DFT results

Within mBEEF, TiSnS3Se (Imm2) (remark: doubtful: it includes the strain energy of another functional's geometry) is found to have a formation energy per atom of -0.8 eV/atom.

Within DFT (PBEsol), Cd3Zn2Te5 (I-4m2) is found to have a formation energy per atom of -0.4 eV/atom.